{"compound": "rhombohedral Ba2BiTaO6", "method": "PBE", "remark": "doubtful: it includes the strain energy of another functional's geometry", "energy difference ΔE with respect to the Fm-3m phase [meV/atom]": -14.17}
{"compound": "NiAl5", "space_group": "R-3c, No. 167", "method": "MACE-MPA-0 (machine-learned potential)", "atomic volume [Å³ per atom]": 14.7}
{"compound": "Zn2N", "space_group": "R-3m", "method": "LDA", "remark": "without LO-TO splitting", "highest optical phonon frequency at Γ [cm^-1]": 376}
{"compound": "YGaP2", "space_group": "P-4m2, No. 115", "method": "r2SCAN", "me* [m_e]": 0.39}
{"compound": "ordered MoS0.25Se1.75", "space_group": "P3m1, No. 156", "method": "HSE06@PBE", "calculated smallest valence-to-conduction band gap at the same k-point [eV]": 1.476}
{"compound": "ordered Si0.5Ge0.5", "space_group": "Imm2, No. 44", "method": "PBE", "polycrystalline transverse sound velocity [km s⁻¹]": 3.817, "Debye temperature (elastic) [K]": 448.0}
{"compound": "corundum-type In2O3", "space_group": "R-3c, No. 167", "system": "+2.4% (0001) biaxial strain", "method": "PBEsol", "calculated electronic band gap [eV]": 0.60, "measured": "unstrained In2O3 (corundum (α), R-3c): optical gap = 3.7 eV"}
{"compound": "MoSiAs", "space_group": "P4/nmm, No. 129", "method": "AM05", "bulk modulus [GPa]": 176}
{"compound": "CdHgZn3S5", "space_group": "R3m, No. 160", "system": "-2.25% equibiaxial strain in (11-20), other strain components zero", "method": "PBEsol", "nearest-neighbor distance averaged over all atoms [Å]": 2.336, "smallest first-neighbour distance of zinc [Å]": 2.277, "maximum first-shell Zn–neighbour separation r_max [Å]": 2.335}
{"compound": "Ti2YScO6", "space_group": "P3m1, No. 156", "system": "P = 1.5 GPa", "method": "PBE", "atomic volume [Å³ per atom]": 11.3}
{"compound": "MoSi4C5", "space_group": "P3m1", "system": "+1.6% uniaxial strain along [11-20]", "method": "PBEsol", "mean strain normal to the load axis [%]": -0.341}
{"compound": "Hf4ZrN5", "space_group": "I4/m", "system": "+1.6% biaxial strain in the (001) plane, other dimensions held", "method": "PET-OMAD-S (machine-learned potential)", "energy relative to the unstrained structure [meV/atom]": 11.84, "mean in-plane normal stress in the tension-positive convention [GPa]": 9.764}
{"compound": "ordered Hf0.5Zr0.5Se2", "space_group": "I4_1/a, No. 88", "method": "PBE", "me* [m_e]": 0.26}
{"compound": "PtNi3Al4", "space_group": "Cmmm, No. 65", "system": "shear strain of +3% between the [001] and [010] directions", "method": "rev-vdW-DF2", "D(E) averaged from about 0.2 eV below to about 0.2 eV above EF [states/eV per atom]": 0.370}
{"compound": "NaLaSn2O6", "space_group": "P4/mmm, No. 123", "method": "SevenNet-0 (machine-learned potential)", "remark": "without LO-TO splitting", "highest optical phonon frequency at Γ [cm^-1]": 749}
{"compound": "awaruite (Ni3Fe)", "system": "+2.4% equibiaxial strain in (110), other strain components zero", "method": "PBEsol", "D(E) averaged from about 0.2 eV below to about 0.2 eV above EF [states/eV per atom]": 0.767, "spin polarization ratio near the Fermi energy [%]": -60.26, "highest spin moment of any atom [μB]": 2.888, "energy relative to the unstrained structure [meV/atom]": 18.48, "mean in-plane normal stress in the tension-positive convention [GPa]": 11.18, "measured": "unstrained Ni3Fe (Pm-3m): ordered moment = 3 μB (for Fe, ordered alloy, approximate value, neutron scattering)"}